Calculated properties

Within r2SCAN+rVV10, Y3Au3Bi4 (space group P3m1, No. 156) is found to have a shear modulus of 20 GPa and an E of 55 GPa. LiCd3 (space group Pm-3m) was studied in DFT (r2SCAN), where its net spin moment equals 0.0 μB/atom.